DFT results

(101)-oriented α-cristobalite SiO2 with 4.9 × 10¹⁴ surface Si-CH3 groups/cm², F atom (in CHF2; bonded to C; one of 2 alike) of reacted CF2 (turned into CHF2 (with H from the slab, on C)), coverage 0.61 × 10¹⁴ cm⁻² | r2SCAN on r2SCAN+rVV10 geometries (remark: other products may be lower) | ground-state q_Bader(F) -0.67 e | Bader charge of F with the core hole (hole charge included) 0.07 e | change in adsorbate Bader electron population from the ground state to the core-hole state (overestimates electron transfer) 0.35 | full span of initial-state F 1s XPS shifts within the set of like atoms (highest − lowest) 0.09 eV